Compound, Symmetry, Theory, Result, expt.
monoclinic PtPdCsSe3, C2/m, HSE06, calculated E_gap 1.04 eV, -
orthorhombic Sn2In3Sr, Cmmm, r²SCAN, spectral bandwidth of optical hyperbolicity 0.00 eV; CIELAB chroma 2; CIELAB L* 90; a* 1; CIELAB yellow-blue coordinate b* 2; minimum plasma energy over polarizations 4.51 eV, -
cubic InNi2Sc, Fm-3m, r²SCAN, spectral bandwidth of optical hyperbolicity 0.00 eV; CIELAB chroma 13; CIELAB L* 76; a* 0.00; CIELAB yellow-blue coordinate b* 13; minimum plasma energy over polarizations 5.35 eV, -
monoclinic La3Ge2Cl3, C2/m, r2SCAN+rVV10, density 5.00 g/cm3; E_hull (compound itself excluded from the hull) 35 meV atom⁻¹; cohesive energy per atom 5.00 eV/atom; DOS(E_F) 0.30 per eV per atom, -
Sc2Ni2Sn, P4/mbm, "PBEsol, Reuss's bound at 300 K", PBEsol-calculated K_Reuss at room temperature 108.1 GPa, -
tetragonal CsSH (cesium hydrogen sulfide), I4/m, r2SCAN+rVV10, ΔH_f -0.97 eV/atom, "CsSH (Pm-3m): formation enthalpy -263 kJ/mol, or -0.909 eV/atom (298 K)"
rhombohedral Cu3PoS3Cl, R3m, HSE06, net magnetization 0.00 μB per atom, -
Li4HgP2, R-3m, r²SCAN, high-frequency dielectric constant ε_∞ 6.23, -
Ca3Lu2Hf3O12, Ia-3d, r²SCAN, density 6.92 g/cm3; E_hull (compound itself excluded from the hull) 146 meV atom⁻¹; cohesive energy per atom 6.96 eV/atom, -
orthorhombic OsSbP, Pmn21, r²SCAN, high-frequency dielectric constant ε_∞ 18.23, -
BaCaTi2O6, Amm2, r²SCAN, low-frequency dielectric constant 32.0, -
rhombohedral Si2As6O7, R-3, r²SCAN, density 3.03 g/cm3; E_hull (compound itself excluded from the hull) 228 meV atom⁻¹; cohesive energy per atom 4.50 eV/atom, -